Sn(PO4)F (P4/n) by HSE06 → calculated band gap 5.09 eV
S4SnZn2 (I-4, no. 82), Cu-on-Zn substitution by r2SCAN, against HSE06's band edges → defect acceptor level above the valence band edge 1.31 eV, depth of the deepest CTL from the closest band edge 1.27 eV, photon energy ħω_max at the maximum of the defect emission band 1.04 eV, defect capture barrier Eb (classical) 1.20 eV
TlCa5Co2(SeO3)8 (C2) by r2SCAN+U → shear modulus 16 GPa, E 43 GPa
ordered GeTe0.5S0.5 (P63mc, no. 186), (21-30)-oriented surface by r2SCAN → surface energy σ 0.24 J m⁻²